- NbSe2, neutral Nb vacancy in a sheet, under +2.4% of biaxial strain in its plane, 36-atom cell, Nb-rich: PET-OMat-S (machine-learned potential) formation energy 4.31 eV